Formula; Case; Functional; Remark; Result
O vacancy near the SiO₂/Al₀.₂₅Ga₀.₇₅N interface, polar faces of Al₀.₂₅Ga₀.₇₅N; 2.7 Å into amorphous SiO₂ from interface 2 (N face, (000-1), of Al₀.₂₅Ga₀.₇₅N), site bonded to 2 Si; r2SCAN; "one site in one model; a metastable level in HSE06; not converged with the cell's size; the same calculation in HSE06 missed its lab check"; (+1/0) charge transition level above the VBM of Al₀.₂₅Ga₀.₇₅N 2.01 eV
a Ga dangling bond (backed by three N) with added NH2 near the interface of Si3N4 on the polar faces of Al0.25Ga0.75N; 0.6 Å into the Al0.25Ga0.75N from interface 1, the metal face, (0001), of Al0.25Ga0.75N against Si3N4; TASK; "one site in one model; one charge is only metastable; the glass itself may hold the carrier; a lower structure may be missing; the passivant also bonds to other atoms; the carrier is trapped on other atoms nearby; its depth differs with its charge; the same calculation in HSE06 missed its lab check"; (+2/+1) charge transition level above the VBM of Al₀.₂₅Ga₀.₇₅N -0.01 eV
O vacancy with added NH near the interface of Al2O3 on Al0.25Ga0.75N(0001); 0.8 Å from the Ga-face Al₀.₂₅Ga₀.₇₅N (0001) interface (interface 1) into the amorphous Al₂O₃; r2SCAN; "one site in one model; a metastable level in HSE06; the glass itself may hold the carrier; the same calculation in HSE06 missed its lab check"; (+2/+1) charge transition level above the VBM of Al₀.₂₅Ga₀.₇₅N 0.10 eV